DFT results

[DFT-r2SCAN] orthorhombic Pd5Ag(010) surface (#65), 5.9 Å thick layer: average nearest-neighbor distance = 2.767 angstrom, slab thickness between the outermost nuclei = 3.936 angstrom, minimum atomic pair distance r_min = 2.761 angstrom
[DFT-r2SCAN] rhombohedral ordered Mg1.5Zn1.5La(11-20) surface (#160), 10.0 Å thick layer: average nearest-neighbor distance = 2.982 angstrom, slab thickness between the outermost nuclei = 9.475 angstrom, minimum atomic pair distance r_min = 2.914 angstrom
[r2SCAN+rVV10] monoclinic Tl2HfSe3 (#11), two-dimensional (2D) nanosheet, 2 ML: average nearest-neighbor distance = 2.777 angstrom, vertical distance between the top and bottom atoms = 20.84 angstrom, average interlayer spacing = 10.55 angstrom
[DFT-r2SCAN] Ta4W2Mo3 (P-3m1), (10-10) surface, 3.9 Å film: average nearest-neighbor distance = 2.512 angstrom, slab thickness between the outermost nuclei = 2.376 angstrom, minimum atomic pair distance r_min = 2.278 angstrom
[DFT-r2SCAN] cubic SnPtGe(110) surface (#216), 11.0 Å thick layer: average nearest-neighbor distance = 2.638 angstrom, slab thickness between the outermost nuclei = 9.232 angstrom, minimum atomic pair distance r_min = 2.480 angstrom
[DFT-r2SCAN] tetragonal Mg2LaPt2(100) surface (#139), 8.1 Å thick layer: average nearest-neighbor distance = 2.714 angstrom, slab thickness between the outermost nuclei = 6.417 angstrom, minimum atomic pair distance r_min = 2.600 angstrom
[DFT-r2SCAN] tetragonal WVO4(110) surface (#109), 9.4 Å thick layer: average nearest-neighbor distance = 1.886 angstrom, slab thickness between the outermost nuclei = 9.598 angstrom, minimum atomic pair distance r_min = 1.807 angstrom
[DFT-HSE06] orthorhombic ordered Cd0.8Zn0.2Se0.4Te0.6(010) surface (#44), 6.6 Å thick layer: average nearest-neighbor distance = 2.662 angstrom, slab thickness between the outermost nuclei = 5.015 angstrom, minimum atomic pair distance r_min = 2.605 angstrom